DFT (r2SCAN) run on GdCa₂O₃ (P3̄m1) finished: average volume per atom = 14 Å^3/atom